ordered Mg<sub>0.75</sub>Zn<sub>0.25</sub>O in No. 47, point defect Li<sub>Mg</sub> | r²SCAN, against HSE06's band edges | E<sub>A</sub> − E<sub>V</sub> of the dopant 0.77 eV | trap depth of the deepest defect level, relative to the nearest band edge 0.77 eV
S1 Se2 Zn3 in No. 156, point defect Li<sub>Zn</sub> | a hydrogen-like model (on r²SCAN+rVV10's band mass) (remark: a hydrogen-like estimate) | E<sub>A</sub> − E<sub>V</sub> of the dopant 0.10 eV | trap depth of the deepest defect level, relative to the nearest band edge 0.10 eV